crystal	space group	case	method	remark	electron affinity (EA) [eV]
AgCuIn2Te4	I-42m	(100) surface, 6.3 Å film	r2SCAN	-	4.41
In2GaSb3	Imm2	(010) surface, 20.3 Å film	PBEsol	-	4.26
Al$_2$GeO$_5$	Cmcm, #63	(0 0 1)-oriented surface, 9.4 Å slab	r2SCAN	-	3.87
SnAu$_2$F$_8$ (tin gold fluoride)	-	Hg substitutional on Au in a sheet, 1 out of 6	PBEsol	-	7.85
BaCu$_2$P$_4$ (barium copper phosphide)	Fddd, #70	(0 1 0)-oriented surface, 5.0 Å slab	HSE06	-	3.40
O$_6$SbTeTl	P312, #149	(11-20)-oriented surface, 7.9 Å slab	PBEsol	-	5.07
HSe$_2$V	-	neutral Se vacancy in a sheet, 48-atom simulation cell	vdW-DF-cx	-	4.89
InSSb	Cm, #8	2D form, 1 monolayer	TASK	doubtful	4.93
Li$_5$CuO$_4$ (lithium copper oxide)	C2/m, #12	(1 0 0)-oriented surface, 8.9 Å slab	TPSS	-	4.43
CdKNaS$_4$Sn	I-4, #82	(1 0 0)-oriented surface, 7.0 Å slab	r2SCAN	-	3.77
GeSi5	P2/c	(010) surface, 10.9 Å film, hydrogen-capped	HISS	doubtful: the cell's symmetry or starting geometry may have kept it from a lower structure	3.49
Cs$_2$TlSb (cesium thallium antimonide)	Imm2, #44	(1 0 0)-oriented surface, 13.8 Å slab	r2SCAN	-	1.48
Cs$_2$FeF$_6$ (cesium iron fluoride)	P-3m1, #164	(11-20)-oriented surface, 12.2 Å slab	HSE06	-	5.81
S$_4$SnTe	Pmn2$_1$, #31	2D form, N = 3 layers	HSE06+D3(BJ)	-	4.92
GeK$_2$MgS$_4$	C2, #5	(1 0 0)-oriented surface, 3.5 Å slab	r2SCAN	-	3.11
F$_6$Li$_2$Te	P-31m, #162	(10-11)-oriented surface, 9.6 Å slab	TASK	-	1.95
ScInS2	P63/mmc	(11-20) surface, 9.2 Å film	r2SCAN	-	3.02
Sn3Pt2S10	C2/m	sheet, 1 layer	HISS	-	4.48
CaO2	Immm	(001) surface, 13.7 Å film	LDA	-	2.37
FMg$_2$N	I4$_1$/amd, #141	(0 0 1)-oriented surface, 7.5 Å slab	HSE06	-	1.78
RbSr$_2$BiO$_5$ (rubidium strontium bismuth oxide)	Immm, #71	(1 0 0)-oriented surface, 8.5 Å slab	PBEsol	-	3.11
BaCoO$_8$Te$_2$	C2/m, #12	(1 0 0)-oriented surface, 8.5 Å slab	mTASK	doubtful	4.83
TiPtSe$_4$ (titanium platinum selenide)	C2/m, #12	2D form, 1 monolayer	r²SCAN+rVV10+SOC	-	4.82
AsS$_2$	-	neutral S vacancy (next to 1 S) in a sheet, 30-atom simulation cell	vdW-DF2	-	4.11
AsGa$_2$In$_2$P$_3$	P3m1, #156	(11-20)-oriented surface, 6.0 Å slab	r²SCAN+D3(BJ)	-	4.35
Cd$_2$S$_4$SeZn$_3$	I-4m2, #119	(1 0 0)-oriented surface, 7.9 Å slab	r2SCAN	-	3.78
At$_2$FLa	R3m, #160	2D form, N = 4 layers	r²SCAN+D3(BJ)	doubtful: the result may have an error that comes from the set-up or the analysis	3.52
RaCd$_2$P$_2$ (radium cadmium phosphide)	P-3m1, #164	(11-20)-oriented surface, 11.0 Å slab	PBEsol	-	3.35
ScTaO$_4$ (scandium tantalum oxide)	P2/m, #10	2D form, N = 2 layers	HISS+SOC	-	3.91
Al$_6$AsSb$_5$	C2, #5	(1 0 0)-oriented surface, 19.3 Å slab	LDA	-	4.46
U2N2Te	I4/mmm	(101) surface plane, 3.7-Å-thick slab	HSEsol	doubtful	1.88
ZnReF$_6$ (zinc rhenium fluoride)	R-3, #148	(11-20)-oriented surface, 7.8 Å slab	r2SCAN	-	4.93